DFT results

Formula; Method; Remark; Thermodynamic threshold (T = 0 K) [eV]
the gas-phase dissociative electron attachment e⁻ + InH2Me → InHMe + H⁻; r2SCAN-D4//ωB97X-D3(BJ); not checked against measurements; 2.23
dissociative electron capture by IrI to give Ir + I⁻ in the gas phase; PBE0-D3(BJ)//ωB97X-D3(BJ); not checked against measurements; -0.37
gas-phase reaction e + Al(AsH3) → Al⁺ + AsH3 + 2e; ωB97M-V//ωB97X-D3(BJ); not checked against measurements; 5.81
gas-phase ion-pair formation e⁻ + AlH(iPr) → Al(iPr)⁺ + H⁻ + e⁻; B2GP-PLYP-D3(BJ)//ωB97X-D3(BJ); not checked against measurements; 8.59